V7Rh (Im-3m), substitutional platinum impurity at the rhodium site (Pt_Rh), 1 of 4 replaced by r2SCAN -> substitution energy -0.47 eV
hexagonal LiO, substitutional bromine impurity at the lithium site (Br_Li) (site 2 of 2), 1 of 16 replaced by LDA (remark: doubtful: it includes the strain energy of another functional's geometry) -> substitution energy 5.28 eV
SrPtCuGa2 (Cmme), Sn substituting for Ga (5-fold site), 1 in 12 by BEEF-vdW (remark: doubtful: it includes the strain energy of another functional's geometry) -> substitution energy 0.04 eV
Hf4CoBi2 (C2/c), substitutional ruthenium impurity at the cobalt site (Ru_Co), 1 of 4 replaced by HSE06 -> substitution energy -1.30 eV
ordered Mg0.25Cd0.75Te (P-43m), substitutional sulfur impurity at the tellurium site (S_Te), 1 of 16 replaced by r²SCAN+D3(BJ) -> substitution energy -0.63 eV
Ga3Al2As3Sb2 (Cm), Si substituting for As (next to 1 Al and 3 Ga), 1 in 9 by r2SCAN (remark: doubtful) -> substitution energy 1.51 eV
cubic Laves phase TbAl2, substitutional indium impurity at the aluminum site (In_Al), 1 of 16 replaced by PBEsol -> substitution energy 0.29 eV
Ba3NiO4 (R-3c), Na substituting for Ba, 1 in 12 by N12 (remark: doubtful: it includes the strain energy of another functional's geometry) -> substitution energy 2.99 eV
Pb4S2SeTe (P-1), As substituting for Te, 1 in 4 by r2SCAN -> substitution energy 1.38 eV
cubic Y2O3, substitutional lead impurity at the yttrium site (Pb_Y) (site 1 of 2), 1 of 16 replaced by r²SCAN+rVV10 -> substitution energy 7.74 eV
Pt3In2 (P63/mmc), substitutional ruthenium impurity at the indium site (Ru_In) (site 3 of 3), 1 of 16 replaced by SevenNet-0 (machine-learned potential) -> substitution energy 2.97 eV
Sn5Te6 (C2/m), Se substituting for Te (site 1 of 3), 1 in 18 by LDA (remark: doubtful: it includes the strain energy of another functional's geometry) -> substitution energy -0.20 eV
Ca3Ni4Cu4 (I-42m), substitutional silver impurity at the copper site (Ag_Cu), 1 of 12 replaced by BLYP (remark: doubtful: it includes the strain energy of another functional's geometry) -> substitution energy 0.11 eV
Rh3Co13 (P-6m2), substitutional copper impurity at the rhodium site (Cu_Rh) (site 1 of 2), 1 of 9 replaced by r²SCAN+rVV10 (remark: doubtful: it includes the strain energy of another functional's geometry) -> substitution energy 0.55 eV
wolframite-type ScNbO4 (P2/c), substitutional arsenic impurity at the scandium site (As_Sc), 1 of 4 replaced by TM (remark: doubtful: it includes the strain energy of another functional's geometry) -> substitution energy 7.12 eV
CrVO4-type InPO4 (Cmcm), substitutional thallium impurity at the indium site (Tl_In), 1 of 6 replaced by WC (remark: doubtful: it includes the strain energy of another functional's geometry) -> substitution energy 2.59 eV
ordered NbWS2.5Se1.5 (Pm), substitutional tellurium impurity at the selenium site (Te_Se) (site 1 of 3), 1 of 6 replaced by r²SCAN+D3(BJ) -> substitution energy 0.92 eV
UCo (I213), substitutional nickel impurity at the cobalt site (Ni_Co), 1 of 16 replaced by LDA -> substitution energy 0.16 eV
Ca4Ir (Pm-3m), substitutional iron impurity at the iridium site (Fe_Ir), 1 of 8 replaced by PBEsol (remark: doubtful) -> substitution energy 2.22 eV
Mg2SiTe4 (I-42m), substitutional gallium impurity at the silicon site (Ga_Si), 1 of 8 replaced by optB88-vdW (remark: doubtful: it includes the strain energy of another functional's geometry) -> substitution energy -0.03 eV
Y4RhNi3 (Pmm2), substitutional iron impurity at the nickel site (Fe_Ni) (site 1 of 3), 1 of 12 replaced by r2SCAN -> substitution energy 1.22 eV
macedonite (PbTiO3), substitutional hydrogen impurity at the oxygen site (H_O) (1-fold site), 1 of 18 replaced by HSE06 (remark: doubtful: it relaxed to a cell whose proportions differ from the given one's by over 8%) -> substitution energy 4.37 eV
Hf5Si3 (P63/mcm), substitutional antimony impurity at the silicon site (Sb_Si), 1 of 12 replaced by HSE06 -> substitution energy 0.85 eV
Ba2Zn4AlSn3 (C222), substitutional nickel impurity at the zinc site (Ni_Zn) (site 2 of 3), 1 of 12 replaced by r2SCAN -> substitution energy 0.48 eV
B4PAsSb2 (Pmm2), Si substituting for As, 1 in 8 by HSE06 (remark: doubtful: it includes the strain energy of another functional's geometry) -> substitution energy 0.81 eV
SrMgPdZn (R3m), substitutional calcium impurity at the strontium site (Ca_Sr), 1 of 13 replaced by r²SCAN+SOC (remark: doubtful: it includes the strain energy of another functional's geometry) -> substitution energy 0.07 eV
Y2ScGa2 (P4/mbm), substitutional lutetium impurity at the yttrium site (Lu_Y), 1 of 12 replaced by PET-OMat-S (machine-learned potential) -> substitution energy 0.12 eV
Nb2CuCS2 (P3m1), W substituting for Nb (3-fold site), 1 in 8 by PBEsol -> substitution energy 1.77 eV
Al8AsSb7 (P3m1), P substituting for Sb (site 2 of 7), 1 in 21 by HSE06 (remark: doubtful: it includes the strain energy of another functional's geometry) -> substitution energy -0.61 eV
La2Cu2O5 (Pbam), Mo substituting for La, 1 in 8 by HSE06 (remark: doubtful: it includes the strain energy of another functional's geometry) -> substitution energy 2.91 eV
Ni5Cu7 (C2/m), substitutional platinum impurity at the nickel site (Pt_Ni) (next to 10 Cu and 2 Ni), 1 of 15 replaced by PET-OMat-S (machine-learned potential) -> substitution energy -0.36 eV
Ag2HgGeSSe3 (Cm), substitutional bismuth impurity at the germanium site (Bi_Ge), 1 of 4 replaced by MS0 (remark: doubtful: it includes the strain energy of another functional's geometry) -> substitution energy 1.11 eV